Calculated properties

clean Co(0001), reaction C4H9S* → C4H9* + S* at a full inhibitor layer of butanethiol (bound by BuSH → C4H9S* + ½ H2; 6.1 per nm²), 1.47 nm² periodic slab model; r2SCAN+rVV10 (remark: this method missed its lab check on layers' densities and losses; other bonds change too); activation barrier: 0.97 eV
Pca2₁ ZrO₂ with 6.25% Ce on the cation sites, (001) film, -2% biaxial strain, one Zr₃₀Ce₂O₆₄ SQS; r2SCAN (remark: not checked against measurements); mean static permittivity (at fixed strain): 25.4; static permittivity normal to the film (at fixed strain): 28.6; mean optical permittivity: 5.17; static permittivity along the long axis a (at fixed strain): 21.5; static permittivity along b (at fixed strain): 26.0; static permittivity along the polar axis c (at fixed strain): 28.6
mitrofanovite Pt₃Te₄, cell and coordinates from the r²SCAN meta-GGA; r2SCAN + Boltzmann transport with a constant mean free path (remark: not checked against measurements; without dispersion, so weakly bound layers or chains may lie too far apart); transverse orbital magnetoresistance Δρ/ρ (averaged over three axes, with field times mean free path at 100 T nm): 1.4 %; transverse orbital magnetoresistance Δρ/ρ (averaged over three axes, with field times mean free path at 1000 T nm): 45 %; longitudinal orbital magnetoresistance Δρ/ρ (averaged over three axes, with field times mean free path at 100 T nm): 1.4 %; longitudinal orbital magnetoresistance Δρ/ρ (averaged over three axes, with field times mean free path at 1000 T nm): 48 %
cubic rocksalt (B1) ZnO with 41.7% magnesium substitution on the cation sublattice, no applied stress, one SQS realization with cell contents Zn₂₈Mg₂₀O₄₈; r2SCAN+rVV10; mean Bader charge of Zn: 1.32 e; mean Bader charge of Mg: 1.75 e; mean Bader charge of O: -1.50 e
F in place of one Mo atom 5.2 Å below the Mo(111) surface, F relaxes off the site; BEEF-vdW on rescaled rev-vdW-DF2 geometries (remark: the same calculation in rev-vdW-DF2 missed its lab check on pure metals); substitution energy (F taken from gaseous HF minus ½ H2, Mo returned to solid Mo): 3.92 eV
amorphous In-Ga-Zn-O (In:Ga:Zn = 2:1:3), O atom (bonded to 2 In, 1 Ga and 1 Zn; 3.79 Å from the defect) at interstitial H (charge -1; as a hydroxyl; nearest metals Zn at 2.4 Å, Ga at 2.5 Å, In at 2.7 Å, In at 2.7 Å and In at 2.7 Å); HSE06 on r2SCAN geometries (remark: such values missed their lab check; a learned potential made the glass; metals trap two of the electrons, and in HSE06 such forms are almost never as stable as charge +1; includes a lasting rearrangement of the glass); quadrupole coupling C_Q of ¹⁷O: -1.96 MHz
gas-phase reaction MoO2Br2 + B(OH)(OSiH3)2 → MoO2(OB(OSiH3)2)Br + HBr, second reactant: a molecular model of boron's hydroxyl; surface modeled: silica; transition-state theory with Eckart tunneling on ωB97M-V//ωB97X-D3(BJ) (remark: not checked against measurements; another of the model's groups binds in the highest saddle, which may lie too low); log10 of the reaction probability per collision (100 °C, high-pressure limit): -13.7; log10 of the reaction probability per collision (200 °C, high-pressure limit): -12.2; log10 of the reaction probability per collision (300 °C, high-pressure limit): -11.2; log10 of the reaction probability per collision (400 °C, high-pressure limit): -10.5
gas-phase reaction Te(NEt2)2 + H2O → Te(NEt2)(OH) + HNEt2; transition-state theory on CCSD(T)//PBE0-D3(BJ) (remark: not checked against measurements; the barrier from the reactants' complex may be much higher); log10 of the rate per molecule in s⁻¹ under 100 Pa of the co-reactant (200 °C): -2.3; log10 of the rate per molecule in s⁻¹ under 100 Pa of the co-reactant (300 °C): -1.5; log10 of the rate per molecule in s⁻¹ under 100 Pa of the co-reactant (400 °C): -1.0